Calculated properties

SiO2 on Si(001) (model 3), Si atom (bonded to 4 Si at 2.39 to 2.55 Å; 0.8 Å from the defect's centre; 4.2 Å into the Si from the interface) at a Si vacancy (charge -1; spin moment 1 μB; 4.8 Å into the Si from the interface) in a stack
functional: PBEsol ΔSCF on HSE06 geometries
remark: atoms' shifts narrowly missed their lab check; one small model of the interface; atoms move off their sites; the frozen core made Si's shifts 12% too large in test molecules
Si 2p core-level shift in the initial-state approximation, with respect to the same atom in the absence of the defect: 0.49 eV
final-state contribution to the Si 2p core-level shift relative to the same atom without the defect: -0.28 eV